| Crystal | Case | Theory | Result |
|---|---|---|---|
| aqueous-phase [Rh(C2O4)(H2O)4]+ | octahedral, singlet, ligand bound by 2 carboxyl O; ligand, in any protonation state: oxalate | ωB97M-V/SMD//B3LYP-D4 with no outer waters | IAO net charge q(Rh) 1.39 e; intrinsic atomic orbital charge on the oxalate ligand -1.27 e; IAO group charge averaged over the water ligands 0.22 e; most positive H atomic charge (IAO) 0.452 e |
| aqueous-phase [Rh(C3H2O4)(H2O)4]+ | octahedral, singlet, ligand bound by 2 carboxyl O; ligand, in any protonation state: malonate | ωB97M-V/SMD//B3LYP-D4 with no outer waters | IAO net charge q(Rh) 1.39 e; IAO charge on the malonate ligand -1.26 e; IAO group charge averaged over the water ligands 0.22 e; most positive H atomic charge (IAO) 0.451 e |